## polar orthorhombic (Pca21) HfO2 with Ti on 6.25% of the cation sites, (111) film at -2% biaxial strain, one quasi-random Hf30Ti2O64 cell, uniform polarization reversal with the polar and spacer layers swapping roles
GGA-PBEsol results
remark: not checked against measurements
energy barrier to polarisation reversal, ΔEb: 59.6 meV per formula unit
energy of the polarization-reversed state with respect to the starting state, for a fixed dopant arrangement: 0.0 meV per formula unit
switched charge density along c divided by two (Ps): 59.5 μC/cm2